Within r²SCAN, Re incorporated on the Ge sublattice (ReGe) in MnGaGe [P4/nmm, no. 129] (1-in-8 replacement) is found to have a lattice constant a of 4.077 Å, a lattice constant c of 5.839 Å, a mean distance from the doped site to its 9 nearest neighbours of 2.601 Å and a change in volume per atom of 1.506 %. Within GGA-PBEsol, a (110) thin film of TiMnRhGe (slab thickness of about 13 Å) is found to have a lattice constant a of 4.179 Å, a lattice constant b of 5.910 Å, a mean distance to the nearest neighbour of 2.520 Å and a height between the outermost atoms of 10.73 Å. Within r²SCAN, Ti₂TaMn₃ [P4/mmm, no. 123] is found to have a lattice constant a of 2.999 Å, a lattice constant c of 8.961 Å, a density of 9.098 g/cm³, a mean distance to the nearest neighbour of 2.589 Å and a shortest distance between two atoms of 2.577 Å. Within r²SCAN, Mg₄La₂RhAg [Amm2, no. 38] is found to have a lattice constant a of 8.238 Å, a lattice constant b of 4.510 Å and a lattice constant c of 10.45 Å. Within r²SCAN, MgBeSe2 [I-42d] is found to have a lattice constant a of 5.641 Å and a lattice constant c of 10.72 Å. Ta₃WC₃ [R3m, no. 160] was studied in r²SCAN, where its lattice constant a equals 3.086 Å and its lattice constant c equals 30.57 Å. Within r²SCAN, Nb incorporated on the vanadium sublattice (Nb(V)) in VMo₃ [Fm-3m, no. 225] (1-in-8 replacement) is found to have a lattice constant a of 6.234 Å, a mean distance from the doped site to its 8 nearest neighbours of 2.729 Å and a change in volume per atom of 1.014 %. Within GGA-PBEsol, Ru incorporated on the Fe sublattice (RuFe) (site 1 of 6) in Fe₆Pt₂PdNi [P4mm, no. 99] (8.33% Ru doping) (remark: doubtful) is found to have a lattice constant a of 2.612 Å, a lattice constant c of 18.13 Å, a mean distance from the doped site to its 12 nearest neighbours of 2.597 Å and a change in volume per atom of -0.747 %. Within r²SCAN, Mg incorporated on the Ag sublattice (MgAg) in Pt₃Ag [I4/mmm, no. 139] (1-in-8 replacement) is found to have a lattice constant a of 3.959 Å, a lattice constant c of 7.960 Å, a mean distance from the doped site to its 12 nearest neighbours of 2.771 Å and a change in volume per atom of -0.303 %. Within r²SCAN, BaMnZnSe₃ [Cmcm, no. 63] (remark: not the ground state) is found to have a lattice constant a of 4.130 Å, a lattice constant b of 14.06 Å and a lattice constant c of 10.38 Å. Within HSE, Ba incorporated on the Ca sublattice (BaCa) in calcium fluoride (CaF₂) [Fm-3m, no. 225] (12.5% Ba doping) is found to have a lattice constant a of 5.568 Å, a mean distance from the doped site to its 8 nearest neighbours of 2.566 Å and a change in volume per atom of 5.614 %. Within r²SCAN, Zn incorporated on the Ni sublattice (ZnNi) in Sc₃Ru₂Ni [P4/mmm, no. 123] (1-in-4 replacement) is found to have a lattice constant a of 3.221 Å, a lattice constant c of 9.423 Å, a mean distance from the doped site to its 14 nearest neighbours of 2.969 Å and a change in volume per atom of 1.489 %. In₅Ga₂As₇ [P1, no. 1] was studied in r²SCAN, where its lattice constant a equals 4.225 Å, its lattice constant b equals 7.322 Å and its lattice constant c equals 12.70 Å. Within HSE, Te substituting for As in a sheet of AsP3 (1 in 12) is found to have a lattice constant a of 3.327 Å, a lattice constant b of 5.815 Å, a height between the outermost atoms of 2.152 Å, a mean distance from the doped site to its 3 nearest neighbours of 2.702 Å and a change in area per atom of 0.480 %. Zn incorporated on the Cu sublattice (ZnCu) (next to 5 Al, 2 Cu and 3 Pt) in Pt₂Cu₃Al₄ [P2/m, no. 10] (1-in-12 replacement) was studied in r²SCAN, where its lattice constant a equals 5.087 Å, its lattice constant b equals 4.064 Å, its lattice constant c equals 6.844 Å, its mean distance from the doped site to its 10 nearest neighbours equals 2.651 Å and its change in volume per atom equals 0.704 %. Co substituting for Zn in Sc3ZnN2 [P63/mmc] (1 in 8) was studied in GGA-PBEsol, where its lattice constant a equals 3.160 Å, its lattice constant c equals 19.20 Å, its mean distance from the doped site to its 12 nearest neighbours equals 3.018 Å and its change in volume per atom equals -1.098 %. Within r²SCAN, Mg4RhNi [I422] is found to have a lattice constant a of 6.170 Å and a lattice constant c of 5.543 Å. Bi incorporated on the Si sublattice (BiSi) (6-fold site) in BaSi₄O₉ [P-6c2, no. 188] (1-in-8 replacement) was studied in r²SCAN, where its lattice constant a equals 6.705 Å, its lattice constant c equals 9.816 Å, its mean distance from the doped site to its 6 nearest neighbours equals 2.205 Å and its change in volume per atom equals 10.91 %. Within r²SCAN, Ta substituting for Fe (next to 8 Fe) in Fe3Al [Fm-3m] (1 in 24) is found to have a lattice constant a of 5.810 Å, a mean distance from the doped site to its 8 nearest neighbours of 2.566 Å and a change in volume per atom of 1.253 %. Within GGA-PBEsol, Cr₃CAs [Cmcm, no. 63] (remark: not the ground state) is found to have a lattice constant a of 2.908 Å, a lattice constant b of 10.13 Å and a lattice constant c of 7.399 Å. ordered Hf₁.₅Ti₀.₅BiP [P3m1, no. 156] was studied in r²SCAN, where its lattice constant a equals 3.798 Å, its lattice constant c equals 13.22 Å, its density equals 10.69 g/cm³, its mean distance to the nearest neighbour equals 2.641 Å and its shortest distance between two atoms equals 2.485 Å. Within r²SCAN, Ga3NAs2 [C2221] is found to have a lattice constant a of 5.309 Å, a lattice constant b of 15.54 Å and a lattice constant c of 5.278 Å. MgLaNi₂Si₂ [P-3m1, no. 164] was studied in r²SCAN, where its lattice constant a equals 4.096 Å and its lattice constant c equals 7.001 Å. Y₂SbTe [R-3m, no. 166] was studied in r²SCAN, where its lattice constant a equals 4.377 Å, its lattice constant c equals 21.49 Å, its density equals 5.967 g/cm³, its mean distance to the nearest neighbour equals 3.073 Å and its shortest distance between two atoms equals 3.047 Å. Mo3ReS4Se4 [P3m1] was studied in r2SCAN+D3(BJ), where its lattice constant a equals 3.234 Å and its lattice constant c equals 25.17 Å. Within r²SCAN, Ta₄Nb₃VC₈ [P2/m, no. 10] is found to have a lattice constant a of 6.280 Å, a lattice constant b of 3.144 Å and a lattice constant c of 8.864 Å. Zn incorporated on the As sublattice (ZnAs) in Cu₃AsS₄ [P-43m, no. 215] (1-in-8 replacement) was studied in r²SCAN, where its lattice constant a equals 5.256 Å, its mean distance from the doped site to its 4 nearest neighbours equals 2.325 Å and its change in volume per atom equals -0.349 %. Ba incorporated on the Cs sublattice (BaCs) (site 2 of 3) in ordered Cs₁.₅K₀.₅S [P-4m2, no. 115] (1-in-12 replacement) was studied in r²SCAN, where its lattice constant a equals 5.688 Å, its lattice constant c equals 8.031 Å, its mean distance from the doped site to its 4 nearest neighbours equals 3.190 Å and its change in volume per atom equals 1.279 %. Within GGA-PBEsol, a (111) film of YbSn3 (about 11 Å thick) is found to have a lattice constant a of 6.547 Å, a mean distance to the nearest neighbour of 3.200 Å and a height between the outermost atoms of 8.008 Å. N incorporated on the S sublattice (NS) (site 1 of 3) in Pb₅CdS₃Se₃ [Pmm2, no. 25] (1-in-6 replacement) was studied in r²SCAN, where its lattice constant a equals 4.135 Å, its lattice constant b equals 5.948 Å, its lattice constant c equals 12.76 Å, its mean distance from the doped site to its 6 nearest neighbours equals 2.703 Å and its change in volume per atom equals -2.938 %. Within r²SCAN, Cu substituting for Au in Pd5AuIn4 [P4/mmm] (1 in 4) is found to have a lattice constant a of 3.290 Å, a lattice constant c of 15.74 Å, a mean distance from the doped site to its 14 nearest neighbours of 2.926 Å and a change in volume per atom of -0.786 %. Pt incorporated on the Ir sublattice (PtIr) in TaIrNiZn [I-4m2, no. 119] (1-in-8 replacement) was studied in r²SCAN, where its lattice constant a equals 3.913 Å, its lattice constant c equals 7.267 Å, its mean distance from the doped site to its 12 nearest neighbours equals 2.714 Å and its change in volume per atom equals 0.348 %.